{"compound": "nitrogen incorporated in place of oxygen in a low-density amorphous InGaZnO₄ network (mass density 5.24 g/cm³)", "system": "at an O site originally bonded to Ga at 1.86 Å, Ga at 1.90 Å, Zn at 2.03 Å, Zn at 2.27 Å, Fermi level at the conduction band minimum, against ½N2 and ½O2", "method": "HSE06 (relaxed in HSE06)", "remark": "a learned potential made the glass; not checked against measurements, and a related check on crystals missed; one site in one model", "formation energy (charge 0) [eV]": 4.67, "formation energy (charge -1) [eV]": 3.28}
{"compound": "bare GaN(10-10)", "system": "surface N atom (bonded to H and 3 Ga; level with the adsorbate-free surface's top heavy atom) beside reacted H2S (split into SH (on Ga) and H (on N)), coverage 1.01 per nm²", "method": "HSE06 ΔSCF on r2SCAN+rVV10 geometries", "remark": "its lab check passed, but had no case like this; other products may be lower", "core-level N 1s binding energy (from the vacuum level of the adsorbate-free surface, calibrated to one measured line) [eV]": 402.73, "core-level N 1s binding-energy shift (relative to the substrate's own line) [eV]": 0.94}
{"compound": "O vacancy near the interface of orthorhombic Hf₀.₅Zr₀.₅O₂(100) on amorphous SiO₂", "system": "5.0 Å into the amorphous SiO2 from interface 1, total charge 0, reaction: Si-Si + H2O → Si-OH + H-Si", "method": "r2SCAN+rVV10 + transition-state theory with a kT/h prefactor", "remark": "one path at one site in one model; may include a change elsewhere in the stack; the products have a lower arrangement; not checked against measurements", "log10 of the zero-point-corrected reverse rate per second (at 125 °C)": -19.0, "log10 of the zero-point-corrected reverse rate per second (at 400 °C)": -5.7}
{"compound": "layered hexagonal (held flat) Ga0.75Sc0.25N with compensating vacancies on 2.08% of the cation sites and compensating vacancies on 2.08% of the N sites", "system": "stress-free, one quasi-random Ga35Sc12N47 cell", "method": "r2SCAN meta-GGA", "remark": "not checked against measurements", "energy relative to the wurtzite phase [meV per formula unit]": 256.5}
{"compound": "polar orthorhombic (Pca21) HfO2 with Sc on 12.5% of the cation sites and F on 6.25% of the anion sites", "system": "stress-free, one quasi-random Hf28Sc4O60F4 cell", "method": "HSE06 hybrid DFT", "remark": "not checked against measurements", "calculated band gap (counting any defect levels) [eV]": 6.10}
{"compound": "the gas-phase ion-pair formation e⁻ + InH(OH)2 → In(OH)2⁺ + H⁻ + e⁻", "method": "CCSD(T)//ωB97X-D3(BJ)", "remark": "not checked against measurements", "thermochemical threshold energy at 0 K [eV]": 9.92}
{"compound": "gaseous AlMe2(NSi2H6)⁻", "system": "doublet, anion of: (disilylamido)dimethylaluminium", "method": "ωB97X-D3(BJ)", "Hirshfeld charge on the Al atom [e]": 0.16, "Hirshfeld charge on each methyl ligand [e]": -0.32, "Hirshfeld charge on the disilylamido ligand [e]": -0.53, "Hirshfeld spin population on the Al atom": 0.72, "Hirshfeld spin population on each methyl ligand": 0.09, "Hirshfeld spin population on the disilylamido ligand": 0.11}
{"compound": "reaction Ti(cyclo[CCHCHCHCH])(N(CH3)2)3* → Ti(N(CH3)2)3* + cyclo[CCHCHCHCH]* on Al-terminated Al3Ti(110)", "method": "harmonic transition-state theory on RPBE//rev-vdW-DF2", "remark": "the barrier may be too low, as DFT didn't follow the whole path", "log10 of the forward rate constant in s⁻¹ (200 °C)": 5.2, "log10 of the forward rate constant in s⁻¹ (300 °C)": 6.4, "log10 of the forward rate constant in s⁻¹ (400 °C)": 7.3, "log10 of the backward rate constant in s⁻¹ (300 °C, per site at unit coverages)": 1.5}
{"compound": "cluster of 3 In atoms on the bare MgO(100) surface", "system": "unreacted with the surface", "method": "DFT (PBEsol)", "remark": "the same calculation in r2SCAN+rVV10 missed its lab check", "energy of the heaped or upright form less the flat-lying form [eV]": 0.20}
{"compound": "TiN(111), with a full layer of O in the places of the next N, and H on one O in three, carrying the product of Mo(CO)6 → Mo(CO)5* + CO", "system": "H2 adsorbed, 0.93 nm² cell, gas at 10 Pa", "method": "transition-state theory on optB88-vdW//r2SCAN+rVV10", "remark": "not checked against measurements; the precursor's own reaction is doubtful", "log10 of the equilibrium fractional coverage by the intact molecule, ignoring reactions (250 °C)": -7.5}
{"compound": "gas-phase reaction MoCpH(CO)3 + H2 → MoH2(CO)3 + CpH", "method": "PBE0-D3(BJ)", "remark": "not checked against measurements", "reaction enthalpy at 298 K [kJ/mol]": 312.8, "reaction entropy at 298 K and 1 bar [J/(mol K)]": 62}
{"compound": "cubic BAs", "space_group": "No. 216", "system": "(111) ISF", "method": "LDA on r2SCAN geometries", "fault energy [mJ/m²]": 30.4}
{"compound": "monoclinic CoI₂ (cobalt iodide)", "space_group": "No. 12", "method": "RPBE//rev-vdW-DF2", "remark": "not checked against measurements; open d shells are described poorly without a U", "harmonic enthalpy of formation at 298 K (from solid Co and I2 gas at 1 bar) [eV/atom]": 0.029}
{"compound": "CH2OH adsorbed on Si-terminated hexagonal MoSi2(10-11)", "method": "rev-vdW-DF2", "remark": "the surface itself rearranges", "net Bader charge on the adsorbate [e]": -0.65, "work function change on adsorption (one adsorbate per 1.07 nm²) [eV]": -0.49, "highest harmonic wavenumber of the adsorbate [cm-1]": 3252}
{"compound": "amorphous InGaZnO_x (In/Ga/Zn molar ratio 2/1/1)", "system": "Zn atom (neighbours O at 1.84, 1.89 and 1.96 Å; nearest metal Ga at 3.03 Å), defect-free, quenched sample 6", "method": "HSE06 ΔSCF on r2SCAN geometries", "remark": "not checked against measurements; a learned potential made the glass", "core-level Zn 2p binding-energy shift (relative to its element's mean in the defect-free film) [eV]": 0.47}
{"compound": "sinoite (Si₂N₂O)", "system": "interstitial H atom adjacent to an O-site vacancy (Hᵢ–V_O), charge -2, C1 symmetry", "method": "r2SCAN meta-GGA", "bond length H-Si (at the defect) [Å]": 1.558, "net spin moment [μB]": 1}